Simulation summary

1. CoSi [P213, cubic], V_Si–C complex, C in 7-fold Co coordination: DFT-r2SCAN (remark: not checked against measurements) interstitial C–vacancy binding energy without zero-point correction (positive = attractive) 3.09 eV, E_bind(C_i–vacancy) incl. ZPE (attraction positive) 3.16 eV